With evGW@r2SCAN, we obtain for Cd2SSe in P-4m2 (biaxial ε∥ = +1.5%, (110) plane) a computed band gap of 1.8 eV.
With HSE06 hybrid DFT, we obtain for AgNi3Co2 in P4/mmm (biaxial ε∥ = +1.5%, (001) plane) (remark: doubtful: the cell isn't fully relaxed) a computed band gap of 0.0 eV.
With HSE06 hybrid DFT, we obtain for wurtzite zinc(II) selenide a computed band gap of 2.5 eV. In experiments on it, the band gap is 2.8 eV (wurtzite).
Calculations on Al3BNP3 in Cm (at p = 4 GPa) with HSE06 hybrid DFT yield a computed band gap of 0.8 eV.
With DFT (PBEsol), we obtain for rhombohedral potassium niobium oxide (biaxial ε∥ = +0.8%, (11-20) plane) a computed band gap of 2.1 eV.
With DFT (PBEsol), we obtain for Ti2CuAl3 in Pm (remark: doubtful: it relaxed to a cell whose proportions differ from the given one's by over 8%) a computed band gap of 0.0 eV.
With HSE06 hybrid DFT, we obtain for GeSi6C in R3m (+0.8% uniaxial strain along [1-100]) a computed band gap of 0.0 eV.
Calculations on Cu3AsSe4 in I-42m (uniaxial strain ∥ [001]: +1.6%, transverse dimensions constant) with r2SCAN meta-GGA yield a computed band gap of 0.0 eV. When unstrained Cu3AsSe4 (I-42m) is measured, the band gap is 0.88 eV (298 K).
Calculations on Cd2HgZnTe4 in Pm with HSE06 hybrid DFT yield a computed band gap of 1.0 eV.
Calculations on CuPt2Y in I4/mmm with M06-SX yield a computed band gap of 0.0 eV.
Calculations on GaAs (gallium(III) arsenide) (biaxial ε∥ = +2%, (110) plane) with r2SCAN+D3(BJ) yield a computed band gap of 0.6 eV. In the lab, unstrained GaAs (zincblende, F-43m) shows a band gap of 1.4 eV.
Calculations on AgW2 in Fmmm with SCAN yield a computed band gap of 0.0 eV.
Calculations on AgRbSb2S4 in C2 with DFT (PBEsol) yield a computed band gap of 0.9 eV.
Calculations on TiHfS4 in P-3m1 with DD-RSH-CAM yield a computed band gap of 1.2 eV.
With HSE06 hybrid DFT, we obtain for BSi2As in I-42d (-0.75% biaxial strain in the (001) plane) a computed band gap of 0.6 eV.
Calculations on AgAlO2 (silver aluminum oxide) in P63/mmc with LC-ωPBE yield a computed band gap of 8.5 eV. When AgAlO2 (β, cristobalite type) is measured, the band gap is 2.95 eV.
Calculations on Al3Co2 in P-3m1 with MVS yield a computed band gap of 0.0 eV.
Calculations on Cs3KBeBi2 in R3m with HSE06 hybrid DFT yield a computed band gap of 1.1 eV.
With DFT (PBEsol), we obtain for Ag2LaSrAs2 in P-3m1 a computed band gap of 0.0 eV.
With evGW@r2SCAN, we obtain for 2H-tungsten telluride in P63/mmc a computed band gap of 1.2 eV. In the lab, WTe2 (1T', 6-layer polytype) shows a band gap of 0.06 eV (quantum spin Hall monolayer on bilayer graphene/6H-SiC, scanning tunneling spectroscopy).
With HSE06 hybrid DFT, we obtain for BeZn3S4 in P-43m a computed band gap of 4.0 eV.
Calculations on CaLa2CSn in P4/mmm with HISS yield a computed band gap of 0.0 eV.
Calculations on orthorhombic lanthanum indium oxide (under uniaxial strain of -1.5% in the [100] direction) with r2SCAN0 yield a computed band gap of 5.7 eV.
Calculations on spinel magnesium indate in Fd-3m with GW (G0W0 from r2SCAN) yield a computed band gap of 3.7 eV.